First-principles data

Compound  Space group  Case  Functional  Remark  Result
TiMo₃S₄Se₄  P3m1  -  HSE06+D3(BJ)  -  calculated E_g 0.3 eV
C₁₆H₃₀Si₂  P1̄  -  r2SCAN+D3(BJ)  -  lowest Γ-point phonon frequency excluding acoustic modes (imaginary reported as negative) 45.43 cm-1
RbTaP₂O₈  C2/m  +1.5% uniaxial strain along [001]  r²SCAN  doubtful  electron effective mass 1.33 mₑ
C15 NbCo₂  Fd3̄m  -2.4% uniaxial strain along [111]  PBEsol  -  DOS within ~0.2 eV of E_F 1.556 states/eV per atom; total energy per atom referenced to zero strain 8.954 meV per atom; σ (uniaxial, tension positive) -9.757 GPa
PbSiO₄  F4̄3m  -  HSE06  -  volume per atom 24 Å^3/atom
intermetallic Fe₂CoPtNi₂  P4mm  -  PBEsol  -  Voigt–Reuss–Hill shear modulus 90.53 GPa; Young's modulus E in the Hill approximation 239.3 GPa; elastic modulus C11 396.9 GPa; elastic modulus C12 111.8 GPa; elastic modulus C13 178.3 GPa; elastic modulus C33 288.4 GPa
CoTiRhSe₄ (cobalt titanium rhodium selenide)  Cm  -  PBEsol  -  magnetization M 0.1 μB per atom
intermetallic LuIrAl  P6̄2m  -3.6% biaxial strain in the (0001) plane  r²SCAN  without LO-TO splitting  highest Γ-point phonon frequency 374 cm-1